Task: estimate the vdW-DF3-opt2 result for an In₂ZrTe₃(010) slab (space group C2/m) (6.4 Å film).
Answer: work function φ 4.61 eV

Q: What does AM05 give for a Sr₃Cu₂In₄(110) slab (space group C2/m) (4.3 Å film)?
A: The work function φ is 2.21 eV.

Task: estimate the HISS result for the (110) surface of Nb3Ag2 (space group I4/mmm) (7.1 Å film).
Answer: work function φ 4.45 eV

Task: estimate the r2SCAN+D3(BJ)-ATM result for an AlB₂(101̄1) slab (space group P6/mmm) (6.1 Å film).
Answer: work function φ 4.56 eV

Q: What does DFT (LDA) give for a LaZn₂GaGe(010) slab (space group Imm2) (8.6 Å film)?
A: The work function φ is 4.09 eV.

Q: What does DFT-PBEsol give for a (001)-oriented film of LaAlGe₂ (about 7 Å thick (on the ordered crystal's own axes), with Sn for the outermost Al)?
A: The work function φ is 4.01 eV.

Task: estimate the DFT-PBEsol result for a Sc₅Co₂(001) slab (space group C2/c) (15.8 Å film).
Answer: work function φ 3.46 eV

Q: What does r2SCAN+SOC give for an Ag₄Cu(110) slab (space group I4/m) (13.4 Å film)?
A: The work function φ is 4.12 eV.

Task: estimate the AM05 result for an iodine-for-selenium substitution (ISe) in a sheet of PtSSe (1 in 12) (remark: doubtful).
Answer: work function φ 4.97 eV

Q: What does DFT-PBEsol give for a MgMo₂Si₂(100) slab (space group P4/mbm) (13.2 Å film)?
A: The work function φ is 4.39 eV.

Task: estimate the mBEEF result for a ZrTiMoPd(110) slab (space group F4̄3m) (4.5 Å film).
Answer: work function φ 4.01 eV

Task: estimate the DFT-PBEsol result for a ZrB₁₂(001) slab (space group Fm3̄m) (7.4 Å film).
Answer: work function φ 5.46 eV

Task: estimate the DFT-PBEsol result for a (001)-oriented film of CaIn₂Ir₄Ge₄ (about 13 Å thick (on the ordered crystal's own axes), with Pb for the outermost Ge).
Answer: work function φ 4.28 eV

Q: What does DFT-PBEsol give for the (100) surface of TiMo2Al2 (space group P4/mbm) (6.7 Å film)?
A: The work function φ is 4.32 eV.

Task: estimate the DFT (LDA) result for the (010) surface of PtCu2Al (space group C2/m) (8.3 Å film).
Answer: work function φ 4.39 eV

Q: What does BEEF-vdW give for a (100) film of BaAu2InSn (about 9 Å thick, with Pt for the outermost Au)?
A: The work function φ is 3.84 eV.

Task: estimate the vdW-DF2 result for the (010) surface of BaCu2Al (space group Pmmn) (3.5 Å film).
Answer: work function φ 3.43 eV

Task: estimate the DFT (r2SCAN) result for the (10-10) surface of BaMg2 (space group P63/mmc) (11.3 Å film).
Answer: work function φ 2.32 eV

Q: What does DFT-PBEsol give for a V₈Au(100) slab (space group I4/mmm) (4.4 Å film)?
A: The work function φ is 3.80 eV.

Q: What does DFT-PBEsol give for a K₂BF₆(010) slab (space group Cm) (5.2 Å film)?
A: The work function φ is 6.81 eV.

Q: What does hybrid DFT (HSE06) give for a BaAg₂GaSn(100) slab (space group P4/nmm) (9.5 Å film)?
A: The work function φ is 3.50 eV.

Measurements on ZrN (Fm-3m) find a work function of 3.9 eV.
Task: estimate the DFT (r2SCAN) result for a rock salt ZrN(001) slab (space group Fm3̄m) (9.1 Å film).
Answer: work function φ 1.97 eV

Q: What does hybrid DFT (HSE06) give for the (0001) surface of Co3Zn2Ge2 (space group R-3m) (12.9 Å film)?
A: The work function φ is 3.92 eV.

Task: estimate the HISS result for a TiNbMo₄Ru₂(112̄0) slab (space group R3̄m) (4.4 Å film).
Answer: work function φ 4.42 eV